{"formula": "PbCs2ClI3Br2", "sg": "Fmm2, No. 42", "xc": "r2SCAN+rVV10", "remark": "doubtful: the cell and its end members may not have kept one structure", "energy of mixing from Cs2PbClBr5 and Cs2PbClI5 in the I4mm structure [meV/atom]": 6.003}